Computed values

Q: What does rev-vdW-DF2 give for the band of the twist of CH2 bonded to C and Si (mixed with the rock of CH3 bonded to C; the lower in wavenumber of 2 such; one mode per cell) at the reacting site after the step O-H* + O-Si(nPr)Cl2* → (O)2Si(nPr)Cl* + HCl (earlier: Si(nPr)Cl3 binds at O-H and loses Cl as HCl) on amorphous SiO$_{2}$ with a surface OH density of 4.1 nm⁻² (simulation cell of 1.5 nm²) (remark: not checked against measurements; one small patch, and a learned potential made the glass; the product may have lower forms)?
A: The infrared intensity (per cell, field normal to the surface) is 0.7 km/mol.